crystal; system; functional; remark; adsorption energy before reaction, E(adsorbed) − E(separated) [eV]; net reaction energy including product desorption, from separated reactants to separated products [eV]; reaction energy to the adsorbed product state, referenced to the separated reactants, before desorption [eV]; desorption energy of the volatile product [eV]
4H-SiC(0001) with H on all other sites; reaction H(g) + Cl* → HCl(g) (abstraction by a radical) at a surface Si atom, with an H-terminated Si neighbour, 0.98 nm² supercell; RPBE//r²SCAN+rVV10; not checked against measurements; 0.03; -0.22; -0.17; -0.05